C14H10O2N4 [P-1] | r²SCAN+rVV10 shifted to the HSE06 gap | refractive index at 589 nm (at 10° from b): 1.66 | refractive index at 589 nm (at 27° from a): 1.91 | refractive index at 589 nm (at 35° from c): 2.01
K2HgBr4 [Pbam] | r²SCAN+rVV10 shifted to the HSE06 gap | refractive index at 589 nm (along a): 1.88 | refractive index at 589 nm (along b): 1.99 | refractive index at 589 nm (along c): 1.91
Eu1 O8 Tl1 W2 [C2/c] | r²SCAN shifted to the HSE06 gap | refractive index at 589 nm (at 17° from c): 2.17 | refractive index at 589 nm (at 24° from a): 2.22 | refractive index at 589 nm (along b): 2.28
F8 Ge1 Pb2 [C2/m] | r²SCAN shifted to the HSE06 gap + SOC | refractive index at 589 nm (along b): 1.66 | refractive index at 589 nm (nearly perpendicular to the bc plane): 1.69 | refractive index at 589 nm (at 7° from c): 1.69
B3 H12 K1 Zn1 [R3] | r²SCAN shifted to the HSE06 gap | refractive index at 589 nm (across c): 1.55 | refractive index at 589 nm (along c): 1.50
Br6 Cs1 Sc1 V1 [P312] | r²SCAN+U+rVV10 shifted to the HSE06 gap | refractive index at 589 nm (across c): 1.83 | refractive index at 589 nm (along c): 1.80
Bi1 Cu1 Se2 [Pnma] | r²SCAN shifted to the HSE06 gap + SOC | refractive index at 589 nm (along a): 4.02 | refractive index at 589 nm (along b): 4.05 | refractive index at 589 nm (along c): 4.06
In2 Mo1 O8 Sb1 [Cmmm] | r²SCAN+U shifted to the HSE06 gap | refractive index at 589 nm (along a): 2.43 | refractive index at 589 nm (along b): 2.12 | refractive index at 589 nm (along c): 2.41
Fe1 Na3 S3 [P21/c] | r²SCAN shifted to the HSE06 gap | refractive index at 589 nm (along b): 2.19 | refractive index at 589 nm (at 6° from a): 2.26 | refractive index at 589 nm (nearly perpendicular to the ab plane): 2.28
TiMo(PO4)3 [R3c] | r²SCAN+U shifted to the HSE06 gap | refractive index at 589 nm (across c): 2.06 | refractive index at 589 nm (along c): 2.03
C6H6IKO4S [P21/c] | r²SCAN+rVV10 shifted to the HSE06 gap | refractive index at 589 nm (along b): 1.76 | refractive index at 589 nm (at 40° from c): 1.78 | refractive index at 589 nm (at 42° from a): 1.85
Tl2CO3 [C2/m] | r²SCAN+rVV10 shifted to the HSE06 gap | refractive index at 589 nm (perpendicular to the bc plane): 2.09 | refractive index at 589 nm (along c): 2.28 | refractive index at 589 nm (along b): 2.33